Simulation summary

thermal ALD, film: NbSi2, starting surface: NbSi2(10-12), Si-terminated, pulse sequence: Nb(CH3O)5, SiH3Cl, doses: 10 Pa for 2 s then 100 Pa for 10 s, with 5 s purges
functional: a mean-field microkinetic model on rev-vdW-DF2 (worse than guessing on published processes)
remark: this model missed its lab check; growth from the precursor alone may be false; the model has no sink for the precursor's carbon, so any that stays limits growth; some by-products' volatility is assumed; saturation is unsure, as dense layers rebuild the surface; no growth of NbSi2, with solid SiC favoured; that may be false, as this functional puts deposition too far uphill; not yet steady
net GPC (Nb, 100 °C): 0.00 atoms/nm²
net GPC (Si, 100 °C): 0.00 atoms/nm²
net GPC (Nb, 300 °C): 0.00 atoms/nm²
net GPC (Si, 300 °C): 0.0074 atoms/nm²